Calculated properties

| formula | case | method | remark | ¹¹⁵In nuclear quadrupole coupling constant (C_Q) [MHz] |
|---|---|---|---|---|
| amorphous InGaZnO4 with a low mass density of 5.24 g cm⁻³ | In atom (bonded to 5 O at 2.05 to 2.30 Å), quenched structure 3, no defects | HSE06 on r2SCAN geometries | such values missed their lab check, which had only other elements; a learned potential made the glass | -111 |